First-principles data

rhombohedral K2PbSe2O8 [R-3m, rhombohedral], (11-20) biaxial strain, ε = -0.8% by PET-OMat-S+D3(BJ) (machine-learned potential) -> energy relative to the unstrained cell 0.513 meV/atom, mean in-plane stress, positive in tension -0.671 GPa
Fe3Si [I4/mmm] by GGA-PBEsol -> calculated band gap 0.00 eV; vs experiment: Fe3Si (Fm-3m): band gap = 0 eV (metallic, no gap)
monoclinic CaAs2 [P21/m, monoclinic] by r²SCAN -> volume 23.1 Å³ per atom
Ru2GeSn [P4/mmm] by PET-OMat-S (machine-learned potential) -> lowest optical phonon at the zone centre (negative if imaginary) 84.69 cm⁻¹
trigonal PtAgBi2 [P-3m1, trigonal] by r²SCAN -> volume 24.6 Å³ per atom
monoclinic AgCuGa [Cc, monoclinic] by PET-OMat-S (machine-learned potential) (remark: without LO-TO splitting) -> highest zone-center phonon 190 cm⁻¹
tetragonal AgCd2AlTe4 [I-42m, tetragonal] by PET-OMAD-S (machine-learned potential) -> volume 32.1 Å³ per atom
cubic Zr3ZnN [Pm-3m, cubic] by GGA-PBEsol -> density of states within about 0.2 eV of the Fermi level 0.522 states/eV per atom, Drude plasma energy (mean over directions) 3.531 eV, resistivity times mean free path, ρλ (mean over directions) 16.68 10⁻¹⁶ Ω m²
TaCoAl [Imma] by HSE -> lowest optical phonon at the zone centre (negative if imaginary) 54.46 cm⁻¹
orthorhombic Nb3Ru2Mo [Amm2, orthorhombic] by r2SCAN+D3(BJ) -> density of states within about 0.2 eV of the Fermi level 0.765 states/eV per atom
orthorhombic SrInZn2Ga [Imm2, orthorhombic] by PET-OMAD-S (machine-learned potential) -> shear modulus (Hill average) 32.90 GPa, Young's modulus (Hill average) 81.62 GPa, Poisson's ratio (Hill average) 0.240, longitudinal speed of sound in a polycrystal 3.906 km/s, transverse speed of sound in a polycrystal 2.284 km/s, elastic Debye temperature 272.4 K
MgCu6In [P-6m2] by LDA -> volume 12.8 Å³ per atom
orthorhombic MnFe3Al6 [Amm2, orthorhombic] by GGA-PBEsol -> density of states within about 0.4 eV of the Fermi level 0.778 states/eV per atom, spin polarisation near the Fermi level -38.79 %, highest zone-centre vibration of the computed cell 404.7 cm⁻¹, largest spin moment on one atom 1.506 μB, energy of mixing from Fe2Al3 and Mn2Al3 in the I4/mmm structure 7.243 meV/atom
CaZn5O6 [C222] by BEEF-vdW (remark: doubtful: it includes the strain energy of another functional's geometry) -> formation energy -1.69 eV per atom
monoclinic scandium orthoniobate (ScNbO4) [C2/m, monoclinic], (001) biaxial strain, ε = +2.4% by GGA-PBEsol -> volume 14.0 Å³ per atom
rhombohedral thallium(I) hexafluoroantimonate (TlSbF6) [R-3m, rhombohedral] by DD-RSH-CAM -> calculated smallest direct gap 8.155 eV
monoclinic Zn3Zr2TiN6 [C2/m, monoclinic] by AM05 -> calculated band gap 0.91 eV
orthorhombic HgSnAsSb [I212121, orthorhombic] by TM (remark: doubtful: it includes the strain energy of another functional's geometry) -> formation energy 0.09 eV per atom
orthorhombic VNiIrPt [Pmmm, orthorhombic] by r²SCAN (remark: doubtful) -> shear modulus (Hill average) 139.5 GPa, Young's modulus (Hill average) 356.6 GPa, Poisson's ratio (Hill average) 0.278, longitudinal speed of sound in a polycrystal 5.401 km/s, transverse speed of sound in a polycrystal 2.993 km/s, elastic Debye temperature 419.5 K
trigonal CsKSbH [P3m1, trigonal] by HSE -> volume 39.6 Å³ per atom
YPd2Al [P63/mmc], at 9 GPa by PET-OMAD-S (machine-learned potential) -> lowest optical phonon at the zone centre (negative if imaginary) 89.55 cm⁻¹
tetragonal Pd2CuZn [P4mm, tetragonal] by r2SCAN+rVV10 (remark: doubtful: it relaxed to a cell whose proportions differ from the given one's by over 8%; without LO-TO splitting) -> highest zone-center phonon 222 cm⁻¹
orthorhombic ordered AgGe0.5Si0.5Se2 [Fmm2, orthorhombic] by rMS-RPBEl -> volume 25.5 Å³ per atom
CsRbBi2S4 [C2], +2.4% shear strain between [100] and [010] by r²SCAN -> energy relative to the unstrained cell 0.453 meV/atom, shear stress 0.167 GPa